First-principles data

At the r²SCAN level, Ti4NbAl3 (space group P4/mmm, #123) (remark: metallic, and in good metals electrons carry most of the heat) shows a bulk/shear modulus ratio of 2.73, a vl of 6.41 km s⁻¹, a transverse sound velocity of 3.18 km s⁻¹, a mean sound speed of 3.57 km s⁻¹, a θ_Debye of 418 K and a minimum lattice thermal conductivity of 1.1 W/(m·K).